Calculated properties

Rh-Ni compound RhNi (I41/amd, no. 141), neutral Ni vacancy (VNi), 36-site supercell / r2SCAN+SOC / average DOS within approximately ±0.4 eV of the Fermi level 1.543 states/eV per atom